Calculated properties

compound, symmetry, theory, remark, ΔHf [eV atom⁻¹]
Pb2Sn2Te3Se, Cm, r²SCAN+rVV10, -, -0.39
MgZn3SSe3, Cm, MS1, doubtful: it includes the strain energy of another functional's geometry, -0.88
ordered Na0.25Li0.75O, Cm, GGA-PBEsol, -, -1.31
Sr2AsCl, R-3m, HSE, doubtful: it includes the strain energy of another functional's geometry, -1.83